At the r2SCAN+rVV10 level, In$_2$Pt$_8$Ni$_5$Fe (Fmmm) (remark: doubtful: it includes the strain energy of another functional's geometry) shows an energy relative to the composition-weighted average of Fe$_3$Pt$_4$In and Ni$_3$Pt$_4$In in their Pmmm forms of -30.59 meV per atom.